B2NP [Pmma] by HSE06+D3(BJ) → calculated electronic band gap 0.73 eV
Nb2Ni [Fmmm] by PBEsol → electronic density of states near the Fermi level (within about 0.2 eV) 0.804 states/eV per atom, mean magnitude of the group velocity on the Fermi surface 4.365 10⁵ m/s, GH 68.40 GPa, aggregate Young's modulus Y (VRH) 184.1 GPa, Poisson's ratio (Voigt–Reuss–Hill average) 0.345, aggregate compressional wave velocity VP 5.678 km s⁻¹
Sc3RhGaAl2SnGe [Imm2] by PBEsol → E_form -0.79 eV per atom
Ti2V2C3 [No. 160], at 6 GPa by PBEsol → volume per atom 10.1 Å³ per atom
Zr4Ti4Ag3Hg [No. 107] by rVV10 → E_form -0.07 eV per atom
Ag8Ni [No. 139], under biaxial strain of +1.5% in the (001) plane by LDA → electronic density of states near the Fermi level (within about 0.2 eV) 0.340 states/eV per atom
Mo4SeTe7 [No. 156], under biaxial strain of -1.2% in the (0001) plane by rev-vdW-DF2 → calculated min. direct gap 0.684 eV
pyrochlore Lu2V2O7, moments aligned ferromagnetically by r2SCAN → net magnetic moment μ 0.18 μB/atom [expt.: Lu2V2O7 (pyrochlore, Fd-3m): saturation moment per atom 0.169 μB (4.2 K)]